{"formula": "Zr4In2N", "sg": "I41/amd", "xc": "r²SCAN", "formation energy [eV/atom]": -0.8}
{"formula": "Nb8Fe", "sg": "Fmmm", "xc": "r²SCAN", "formation energy [eV/atom]": 0.0}
{"formula": "rock salt indium(III) nitride", "sg": "Fm-3m", "xc": "r2SCAN+rVV10", "formation energy [eV/atom]": 0.0, "expt.": "InN (P63mc): formation enthalpy = -4.8 kcal/mol (298 K)"}
{"formula": "La5PdSe4", "sg": "I4/mmm", "xc": "r²SCAN", "formation energy [eV/atom]": -1.9}
{"formula": "BaHf7AsO16", "sg": "P1", "xc": "r²SCAN", "formation energy [eV/atom]": -3.4}
{"formula": "AuAlSe2", "sg": "P42/m", "xc": "r2SCAN+rVV10", "formation energy [eV/atom]": -0.6}
{"formula": "Ni5Be3", "sg": "P4/mmm", "xc": "r²SCAN", "formation energy [eV/atom]": -0.3}
{"formula": "LiSr2InGe2", "sg": "Pnma", "xc": "r2SCAN+rVV10", "formation energy [eV/atom]": -0.7}